We ran PBEsol (partly with r2SCAN force constants) + T-matrix and Boltzmann transport on substitutional Nb on the Mg site (NbMg) in periclase (magnesia) (defects of charge +3, ignoring scattering from mobile carriers) (remark: the same calculation in r2SCAN missed its lab check on dopants that give free carriers; the defect's scattering is probably a little low) and found that its κ$_{L}$ at 300 K with 1 × 10¹⁷ defects/cm³ is 54.2 W m-1 K-1, its lattice thermal conductivity at 300 K for a defect concentration of 1 × 10¹⁸ cm⁻³ is 53.9 W m-1 K-1, its κ$_{lat}$(300 K) at a defect concentration of 1×10¹⁹ cm⁻³ is 51.0 W m-1 K-1, its κ$_{L}$ at 300 K with 1 × 10²⁰ defects/cm³ is 36.5 W m-1 K-1 and its lattice thermal conductivity at 300 K for a defect concentration of 1 × 10²¹ cm⁻³ is 16.1 W m-1 K-1. When polar orthorhombic (Pca21) ZrO2 with Ge on 6.25% of the cation sites ((111) film at 0% biaxial strain, one quasi-random Zr30Ge2O64 cell) is calculated with r2SCAN+rVV10, the unit-cell volume per cation site is 33.78 Å3, the avg. polar displacement of anions vs. ideal fluorite lattice sites is 0.236 angstrom and the mean of the two in-plane normal stresses (positive in tension) is -0.6 GPa. When SrTiO$_{3}$ in its perovskite form ((111) film clamped to the lattice of LaNiO3, space group C2/m, pseudocubic axes a ≤ b ≤ c, single domain at 0 K and fixed strain) is calculated with LDA (remark: the same calculation in r2SCAN+rVV10 missed its lab check; functionals disagree over twofold along one direction; omits the quantum motion that keeps real SrTiO3 non-polar), the static relative permittivity ε$_{r}$ (lowest principal value) is 136, the intermediate principal value of the static permittivity tensor is 166 and the highest principal value of the static permittivity tensor is 204. When Cu_i in amorphous Si$_{4}$O$_{5}$N$_{2}$ (charge -1 e, most stable site in each amorphous cell, cell-averaged) is calculated with r2SCAN (remark: a learned potential made the glass), the q$_{Bader}$(Cu) is 0.32 e and the net magnetic moment (spin) is 0 μ_B. We ran r2SCAN on a free-standing 2.99 nm thick (0001) film of Ru (P63/mmc) (14 atomic layers, 300 K, current along [11-20]) (remark: not checked against measurements) and found that its ballistic-limit G/W is 58.0 G₀/nm, its specific ballistic conductance G$_{b}$/A is 1.50 ×10¹⁵ S/m², its conductance per unit cross section relative to bulk in the ballistic limit is 1.03 and its conductivity normalised by its bulk value at the same constant τ is 0.922. When silicon dioxide (No. 152) (alpha-quartz lattice, isotropic in-plane tensile strain on (11$\bar{2}$0), stress-free in the perpendicular direction) is calculated with r2SCAN, the d(Si–O) of the most stretched bond at biaxial strain ε = 0% is 1.613 angstrom, the d(Si–O) of the most stretched bond at biaxial strain ε = 0.8% is 1.613 angstrom, the d(Si–O) of the most stretched bond at biaxial strain ε = 2% is 1.615 angstrom, the d(Si–O) of the most stretched bond at biaxial strain ε = 4% is 1.618 angstrom, the d(Si–O) of the most stretched bond at biaxial strain ε = 4.5% is 1.619 angstrom and the d(Si–O) of the most stretched bond at biaxial strain ε = 5% is 1.620 angstrom. We ran r2SCAN+rVV10 on one He atom in glassy Si$_{2}$N$_{2}$O (at one cell's bottleneck, in a ring of 5 Si, 4 N and 1 O atoms, centred 2.1 Å from the nearest atom of the undisturbed glass, closest contact He to N 2.23 Å, at the transition state) (remark: a learned potential made the glass) and found that its q$_{Bader}$(He) is -0.05 e, its Δr$_{max}$ of the host atoms is 0.15 angstrom and its glass strain energy is 0.10 eV. When a surface Mo atom (bonded to O and 10 Mo, and to Cl of the adsorbate; 1.1 Å below the adsorbate-free surface's top heavy atom; one of 2 alike) beside reacted SiCl4 (split into Cl3Si (on O) and Cl (on Mo)) on O(2×1)/Mo(110) with threefold-hollow adsorption at θ_O = 0.5 (areal coverage of 0.89 per square nanometer) is calculated with r2SCAN+rVV10 (remark: other products may be lower), the length of the Mo–O bond is 2.07 angstrom, the d$_{min}$(Mo–Mo) is 2.61 angstrom, the max. Mo-Mo bond distance is 3.23 angstrom and the Mo–Cl bond length to the adsorbate is 2.63 angstrom.